First-principles data

vacuum-separated HfO2 (211) slab containing 5 cation planes and constructed from the antipolar orthorhombic structure (space group Pbca), orientation given for a 10.0 × 5.2 × 5.0 Å bulk cell, each surface with 4 NH in place of 4 O per 89 Å² / one-shot HSE06 on r2SCAN+rVV10 orbitals and geometries (remark: not checked against measurements; sensitive to the arrangement of H; the k-mesh can miss a band edge) / energy from the valence band maximum to the vacuum level (average of both surfaces) 6.38 eV / electron affinity referenced to the mean vacuum level of the two surfaces 1.31 eV / theoretical energy gap (counting any surface states) 5.07 eV
slab model of the orthorhombic Pca21 Hf0.5Zr0.5O2 (011) surface (free-standing, 8 cation layers), slab with 3 additional O per side in a 37 Å² cell forming surface peroxide, c as the polar axis, Hf planes alternating with Zr planes / one-shot HSE06 on r2SCAN+rVV10 orbitals and geometries (remark: not checked against measurements; the k-mesh can miss a band edge) / ionisation energy EI on the P+ side 7.50 eV / ionisation energy at the polarisation's negative face 8.67 eV / EA of the positively polarized surface 3.17 eV / electron affinity (negative polarization face) 4.34 eV / theoretical energy gap (counting any surface states) 4.33 eV
a free-standing (011) film of 12 cation layers cut from polar orthorhombic (Pca21) ZrO2, polar axis c, bare / one-shot HSE06 on r2SCAN+rVV10 orbitals and geometries (remark: not checked against measurements; it may have no barrier to the lower form; only metastable; the k-mesh can miss a band edge) / ionisation energy EI on the P+ side 4.69 eV / ionisation energy at the polarisation's negative face 7.01 eV / EA of the positively polarized surface 1.54 eV / electron affinity (negative polarization face) 3.86 eV / theoretical energy gap (counting any surface states) 3.15 eV